Computed values

At the transition-state theory on r2SCAN+rVV10 level, bis(cyclopentadienyl)dihydridomolybdenum adsorbed on bare Pt(111) (1.07 nm² cell) (remark: its electronic state is in doubt; the adsorbed molecule has a nearly broken bond) shows a Arrhenius activation energy of molecular desorption (250 °C) of 3.38 eV, a log10 of the prefactor of molecular desorption in s⁻¹ (250 °C) of 19.1, a log10 of the rate constant of molecular desorption in s⁻¹ (150 °C) of -21.2, a log10 of the rate constant of molecular desorption in s⁻¹ (250 °C) of -13.5, a log10 of the rate constant of molecular desorption in s⁻¹ (350 °C) of -8.3 and a log10 of the rate constant of molecular desorption in s⁻¹ (450 °C) of -4.6.
At the RPBE ΔSCF on r2SCAN+rVV10 geometries level, an N atom (in C7H20NSi, which has no bond to the surface; bonded to H, 2 C and Si) of reacted SiMe3(NEt2) (turned into C7H20NSi (with H from the slab, with no bond to the surface)) on H/Ru(0001) (1 ML, fcc hollow) (coverage 0.99 × 10¹⁴ cm⁻²) (remark: its lab check passed, but had no case like this; other products may be lower; the hole is probably overscreened in this small cell; a charge-transfer final state, so the main line may lie higher) shows a core-level N 1s binding energy (from the Fermi level, calibrated to one measured line) of 401.80 eV.
According to r2SCAN, an extra Ge atom in amorphous SiO2 (charge 0, mean over cells' lowest sites) (remark: not checked against measurements; a learned potential made the glass) has a solution energy (against bulk Ge) of 2.66 eV and a solution energy (against a free Ge atom) of -1.22 eV.
According to rev-vdW-DF2, the band of the rock of SiH2 bonded to Cl and Ge (one mode per cell) at the reacting site after the step SiH2Cl2(g) → SiH2Cl* + Cl* (at neighbouring atoms of two dimers in one row (bare Ge and bare Ge)) on otherwise H-covered Si(001)-2×1 (2.4 nm² cell) (remark: not checked against measurements; the product may have lower forms) has an infrared intensity (per cell, field normal to the surface) of 2.1 km/mol.
At the r2SCAN level, a Ga atom (with a share of the trapped electrons; neighbours O at 1.84, 1.91 and 1.92 Å; nearest metal In at 2.84 Å; 1.83 Å from the defect) at an O vacancy (charge 0; the missing O was bonded to 2 In, 1 Ga and 1 Zn; nearest metals Ga at 1.8 Å, In at 2.1 Å, In at 2.1 Å, Zn at 2.5 Å and Ga at 3.5 Å) in amorphous phase of In-Ga-Zn-O with 5:1:3 cation stoichiometry (remark: not checked against measurements; a learned potential made the glass; with the core hole its sign may differ) shows an initial-state Ga 1s binding-energy shift (relative to its element's mean in the defect-free film) of 0.37 eV and an initial-state Ga 1s binding-energy shift (relative to the same atom without the defect) of 0.18 eV.
According to RPBE-D3//r2SCAN+rVV10, Sn(NEtMe)4 adsorbed on α-cristobalite SiO2(101) with 4.9 single silanols per nm² (undissociated, 0.61 molecules/nm²) (remark: the same calculation in r2SCAN+rVV10 missed its lab check) has an adsorption energy (negative if bound) of -1.41 eV.
According to binary-encounter-Bethe (BEB) theory on Hartree-Fock orbitals with an ωB97M-V threshold, gaseous Si(nPr)Cl (name: chloro(propyl)silicon) (remark: not checked against measurements) has a peak total electron-impact ionization cross section of 14.6 Å² and an electron energy at the peak of the ionization cross section of 68 eV.
According to PBE0-D3(BJ)//ωB97X-D3(BJ), the polar dissociation of an isolated NOI molecule to NI⁺ and O⁻ by electron impact (remark: not checked against measurements) has a thermochemical threshold energy at 0 K of 13.96 eV.
At the ωB97M-V//ωB97X-D3(BJ) level, the gas-phase dissociative electron attachment e⁻ + AlMe2(OiPr) → AlMe(OiPr)⁻ + CH3 (remark: not checked against measurements) shows a thermochemical threshold energy at 0 K of 2.44 eV.
At the LDA level, perovskite SrHfO3 ((110) film at 0% biaxial strain, space group P-1) (remark: not checked against measurements) shows a strain energy relative to the stress-free cell of 0.6 meV per formula unit and a mean in-plane stress (positive if tensile) of -0.1 GPa.
At the PBEsol on HSE06 geometries level, magnesium at the tin position (Mg_{Sn}) in tetragonal rutile SnO2 (charge +1, spin 3/2, about Cs symmetry, nucleus: Sn with 6 O at 2.02 to 2.08 Å, 4.26 Å from the atom with the most spin, mean of 2 alike) (remark: a lower, rearranged state exists; the ground state is unsure; not a gapped ground state in this method; the isotropic part lacks core polarization) shows an isotropic ¹¹⁹Sn hyperfine coupling a of 19.1 MHz and an axial ¹¹⁹Sn hyperfine coupling b (A∥ = a + 2b) of -0.15 MHz.
At the LAK on r2SCAN geometries level, an O atom (bonded to 2 In and 1 Ga; to 2 In and 2 Ga without the defect; 2.08 Å from the defect) at interstitial H (charge -1; as a hydroxyl; nearest metals Ga at 2.5 Å, Ga at 2.7 Å, In at 2.7 Å, Zn at 2.7 Å and Ga at 2.8 Å) in amorphous-phase InGaZnO4 (remark: such values missed their lab check; a learned potential made the glass; it may ionize in a larger cell; metals trap two of the electrons, and in HSE06 such forms are almost never as stable as charge +1; includes a lasting rearrangement of the glass) shows a quadrupole coupling C_Q of ¹⁷O of -4.23 MHz.
According to LDA on r2SCAN+rVV10 geometries, a vacancy of O at the 180° domain wall on (010) in polar orthorhombic (Pca21) Hf0.5Zr0.5O2 (with the tetragonal pattern reversed and the polar layers in register, which is locally Pbca, cations ordered in planes that alternate along c, charge 0, defect at (0.25, 0.25, 0.25) of the non-polar parent's cell, 4-fold O site, one defect per 53 Å² of wall, wall moving with oxygen crossing the cation plane) (remark: not checked against measurements) has a barrier for the wall to step through the defect (easier direction) of 0.802 eV, a barrier for the wall to step through the defect (harder direction) of 0.804 eV, a highest overall climb for the wall to pass the defect (easier direction) of 0.804 eV, a highest overall climb for the wall to pass the defect (harder direction) of 0.805 eV and a barrier for the same area of wall without the defect of 0.766 eV.
According to HSE06-D3(BJ) on r2SCAN+rVV10 geometries, one N2 molecule on free-standing monolayer 1H-MoS2 with one Mo vacancy (remark: r2SCAN+rVV10 missed its lab check on the few such cases measured; the gas bonds to the opening on its way, and may stay there; partly strain, at r2SCAN+rVV10's lattice constant) has an energy relative to the free gas (at the transition state for passing through) of 3.11 eV and a barrier to pass through the sheet from its physisorption well of 3.25 eV.
At the rev-vdW-DF2 level, HCl adsorbed on the Al-terminated Al3Ta(110) surface shows a Cl-H bond length within the adsorbate of 1.32 Å.
According to r2SCAN, a Ga atom (bonded to 4 O; 2.48 Å from the defect) at interstitial H (charge +1; as a hydroxyl; nearest metals Ga at 2.3 Å, Ga at 2.5 Å, Zn at 2.6 Å, In at 2.7 Å and Zn at 3.2 Å) in amorphous In-Ga-Zn oxide (In:Ga:Zn = 2:2:1) (remark: not checked against measurements; a learned potential made the glass; without the cell's charged background, about 0.2 eV higher per unit of positive charge; with the core hole its sign may differ) has an initial-state Ga 1s binding-energy shift (relative to its element's mean in the defect-free film) of -0.03 eV and an initial-state Ga 1s binding-energy shift (relative to the same atom without the defect) of 0.38 eV.
At the r2SCAN+rVV10 level, the reaction Hf(NMe2)4 → C8H23HfN4* + H* (by C-H scission; Hf(NMe2)4 = tetrakis(dimethylamido)hafnium) at a full inhibitor layer of (dimethylamino)trimethylsilane (bound by SiMe3(NMe2) → SiC3H9* + C2H6N*; 1.3 per nm²) on clean C54-TiSi2(001) (slab cell with a surface area of 1.57 nm²) (remark: not checked against measurements; the slab has a lower form) shows a transition-state energy (relative to the separated reactants) of 0.37 eV, an activation barrier (from the adsorbed state) of 1.09 eV, a shift of the transition-state energy by the inhibitor (inhibited less uninhibited surface, each at its best site) of 2.83 eV and a reaction energy (from the separated reactants to the adsorbed products) of -0.12 eV.
At the ωB97M-V//ωB97X-D3(BJ) level, the gas-phase ion-pair formation e⁻ + MoCpH → MoH⁺ + Cp⁻ + e⁻ (remark: not checked against measurements; a ground state's spin is unsure) shows a thermochemical threshold energy at 0 K of 8.83 eV.
At the HSE06-D3(BJ)//r2SCAN+rVV10 level, the reaction Hf(NEtMe)4 → HfC12H32N4* (in which the surface's N-Si bond parts; Hf(NEtMe)4 = tetrakis(ethylmethylamido)hafnium) on non-crystalline Si3N4 with 4.3 surface NH2 and 4.3 surface NH per square nanometer (slab cell with a surface area of 2.33 nm²) (remark: not checked against measurements; its edge-sharing tetrahedra may be unusually reactive; one patch of a glass that a learned potential made; other bonds change too; the slab has a lower form) shows a reaction energy (from the separated reactants to the adsorbed products, with the surface annealed) of -2.19 eV.
According to CCSD(T)//PBE0-D3(BJ), the gas-phase reaction RhCp(C4H6) → RhCp + butadiene (C4H6: butadiene) (remark: not checked against measurements) has a bond dissociation enthalpy at 298 K of 351.7 kJ/mol.
At the CCSD(T)//ωB97X-D3(BJ) level, the gas-phase ion-pair formation e⁻ + HfHCl3 → HfHCl2⁺ + Cl⁻ + e⁻ (remark: not checked against measurements) shows a thermochemical threshold energy at 0 K of 9.45 eV.
At the harmonic transition-state theory on rev-vdW-DF2 level, the surface reaction CH3NC(CH3)(O)O_ads → CH3C(O)O_ads + CH3N_ads over Cu(111) (remark: this method missed its lab check on barriers) shows a log10 of the forward rate constant in s⁻¹ (200 °C) of 9.3, a log10 of the forward rate constant in s⁻¹ (300 °C) of 10.0, a log10 of the forward rate constant in s⁻¹ (400 °C) of 10.5 and a log10 of the backward rate constant in s⁻¹ (300 °C, per site at unit coverages) of -3.0.
At the ωB97X-D3(BJ) level, the vapor-phase ligand metathesis of RhCl3 with BH3 giving RhHCl2 and BH2Cl (remark: a ground state's spin is unsure) shows a transition-state entropy at 298 K and 1 bar (relative to the separated reactants, singlet path, step 1 of 2) of -164.6 J/(mol K) and a zero-point contribution to the transition-state enthalpy (relative to the separated reactants, singlet path, step 1 of 2) of 12.6 kJ/mol.
At the rev-vdW-DF2 level, Al(CH3CH(CH2)CH3) adsorbed on Al-terminated Al3Ti(110) shows a net Bader charge on the adsorbate of -0.08 e, a work function change on adsorption (one adsorbate per 1.4 nm²) of -0.28 eV and a highest harmonic wavenumber of the adsorbate of 3003 cm-1.